BEEF-vdW gives the (101) surface plane of V-Cr-Mn compound VCr₂Mn₃ (P4/mmm) (8.0-Å-thick slab) a work function of 4.25 eV.
HSEsol gives the (10-11) surface of Mo6Ni7 (R-3m) (12.1 Å film) a work function of 4.49 eV.
DFT (LDA) gives the (101̄0) surface plane of Au-Cu-Zn compound Au₃Cu₂Zn₃ (P6̄2m) (18.1-Å-thick slab) (remark: doubtful: the k-mesh, or the interpolation on it, may be too coarse) a work function of 4.48 eV.
HISS gives the (100) surface plane of Mg-Pt-In compound MgPt₂In (I4/mmm) (10.4-Å-thick slab) a work function of 4.12 eV.
r2SCAN+D3(BJ)-ATM predicts that the (001) surface plane of Sr-Au-Sn compound Sr₃Au₂Sn₂ (C2/m) (7.6-Å-thick slab) has a work function of 3.22 eV.
SOGGA gives the (001) surface plane of Pd-Ni-Al compound Pd₆NiAl₂ (Fmmm) (12.0-Å-thick slab) a work function of 4.87 eV.
DFT-HSE06 gives the (001) surface plane of Pt-Ag-Cu compound Pt₃AgCu₈ (C2/m) (12.8-Å-thick slab) (remark: doubtful: the cells may differ in a second way, such as a distortion that only some of them made, so their differences needn't come from the stated change) a work function of 4.67 eV.
MVS gives the (100) surface of Ta4In (C2/m) (13.5 Å film) a work function of 4.16 eV.
r2SCAN+SOC gives the (0001) surface of Pd3AuSb8 (R-3) (7.5 Å film) a work function of 4.71 eV.
TM gives the (101̄0) surface plane of Y-Ag-Al compound Y₃Ag₂Al (P3̄m1) (4.4-Å-thick slab) a work function of 3.10 eV.
DFT-HSE06 gives the (112̄0) surface plane of Ni-Cu compound NiCu₃ (P6̄m2) (5.0-Å-thick slab) (remark: doubtful) a work function of 4.27 eV.
DFT-HSE06 predicts that the (001) surface plane of Ni-Cu compound NiCu (I4₁/amd) (8.7-Å-thick slab) (remark: doubtful) has a work function of 4.11 eV.
DFT-PBEsol predicts that a film with its surfaces parallel to the (100) planes of Zr₄N₅ (zirconium nitride) (approximately 11 Å thick) has a work function of 2.53 eV.
DFT-HSE06 gives the (010) surface plane of Mg-Pd-Ga compound Mg₃Pd₃Ga₂ (Cmcm) (9.9-Å-thick slab) (remark: doubtful) a work function of 4.07 eV.
DFT-PBEsol gives the (100) surface of V5Ru2 (C2/m) (13.9 Å film) a work function of 4.03 eV.
r2SCAN+SOC gives Ca₄Sb₂N(100) surface (I4/mmm) (9.5-Å-thick slab) a work function of 4.00 eV.